DFT results

formula; space group; system; theory; remark; result
Ag4AuPd; #12; (010) face, thickness t = 8.1 Å; optPBE-vdW; -; DOS near E_F (about ±0.2 eV) 0.274 states/eV per atom
Sc5SiS5; #12; (100) face, thickness t = 5.5 Å; r2SCAN meta-GGA; -; DOS near E_F (about ±0.2 eV) 0.263 states/eV per atom
Ga2Co2Y; #139; -; DFT-LDA; -; DOS near E_F (about ±0.2 eV) 0.594 states/eV per atom
Au2Nb; #139; (001) face, thickness t = 18.1 Å; GGA-PBEsol; -; DOS near E_F (about ±0.2 eV) 0.705 states/eV per atom
AlRhFeHf; -; film, in (110) orientation,, ca. 9 Å thick, outermost aluminum exchanged for thallium; r2SCAN meta-GGA; -; "DOS near E_F (about ±0.2 eV) 0.404 states/eV per atom; spin polarisation of the electronic states near the Fermi level -17.03 %; highest spin moment of any atom 2.198 μB"
Hf3ZrSeTe7; Cm; sheet, 2 layers; rVV10; -; DOS near E_F (about ±0.2 eV) 0.212 states/eV per atom
CuP4; -; film, in (010) orientation,, ca. 7 Å thick, outermost phosphorus exchanged for arsenic; r2SCAN meta-GGA; -; DOS near E_F (about ±0.2 eV) 0.365 states/eV per atom
Heusler GaCu2Sc; -; (110) face, thickness t = 10.8 Å; r2SCAN meta-GGA; -; DOS near E_F (about ±0.2 eV) 0.466 states/eV per atom
Nb4Ti; #12; (100) face, thickness t = 13.4 Å; HSE06 hybrid DFT; -; DOS near E_F (about ±0.2 eV) 0.944 states/eV per atom
AgPd2W; #123; (110) face, thickness t = 3.9 Å; GGA-PBEsol; -; DOS near E_F (about ±0.2 eV) 0.781 states/eV per atom
Ba2SrCa; P4mm; (110) surface, 16.9 Å film; HISS+SOC; -; DOS near E_F (about ±0.2 eV) 1.159 states/eV per atom
Hf4Se; I-42d; -; r2SCAN meta-GGA; -; DOS near E_F (about ±0.2 eV) 0.286 states/eV per atom
Mo8W2Ta; #12; (110) face, thickness t = 4.1 Å; EV93; -; DOS near E_F (about ±0.2 eV) 0.937 states/eV per atom
Pd3Se; #82; (110) face, thickness t = 14.3 Å; DFT-LDA; -; DOS near E_F (about ±0.2 eV) 0.524 states/eV per atom
Ti2HfC2N; #156; (11-20) face, thickness t = 9.3 Å; r2SCAN meta-GGA; -; DOS near E_F (about ±0.2 eV) 0.335 states/eV per atom
AgAuZr2; #99; (110) face, thickness t = 7.4 Å; BEEF-vdW; -; DOS near E_F (about ±0.2 eV) 0.968 states/eV per atom
SnPtMg; #189; -; GGA-PBEsol; -; "DOS near E_F (about ±0.2 eV) 0.319 states/eV per atom; arithmetic mean of the Voigt and Reuss shear moduli 34.58 GPa; modulus of elasticity (Hill average) 93.29 GPa; second-order elastic constant C11 180.5 GPa; second-order elastic constant C12 100.2 GPa; second-order elastic constant C13 89.03 GPa"
GaCa5; #123; (110) face, thickness t = 10.6 Å; r2SCAN meta-GGA; -; DOS near E_F (about ±0.2 eV) 0.873 states/eV per atom
SnRuCe; #12; (001) face, thickness t = 9.6 Å; r2SCAN meta-GGA; doubtful: the average over energy may be far from the value at the Fermi level itself, and can even change the other way; DOS near E_F (about ±0.2 eV) 0.772 states/eV per atom
Cu2YLa; #225; -; MS-B86bl; -; "DOS near E_F (about ±0.2 eV) 0.726 states/eV per atom; Fermi-surface average of v_F 4.115 10⁵ m/s"
SnNiSc; #189; -; r2SCAN+rVV10; -; DOS near E_F (about ±0.2 eV) 0.327 states/eV per atom
SnAg4Sb; #123; (110) face, thickness t = 10.5 Å; vdW-DF-cx; -; DOS near E_F (about ±0.2 eV) 0.301 states/eV per atom
CuPdCa3; #11; (010) face, thickness t = 6.3 Å; optB88-vdW; -; DOS near E_F (about ±0.2 eV) 0.583 states/eV per atom
TaNbMo2; Cmm2; -; HSE12; -; "DOS near E_F (about ±0.2 eV) 0.556 states/eV per atom; Fermi-surface average of v_F 6.982 10⁵ m/s"